Crystal; Space group; Functional; Average of the 11 shortest interatomic distances from the Ir site [Å]
IrAg2Cu2Al5; Cm; r2SCAN meta-GGA; 2.663